Calculations on H on ethylbenzene-precovered Ru(10$\bar{1}$5) (2.4 molecules nm⁻²) (1.69 nm² cell, PhEt: ethylbenzene) with rev-vdW-DF2 yield a shortest bond from adsorbate H to surface Ru of 1.78 Å.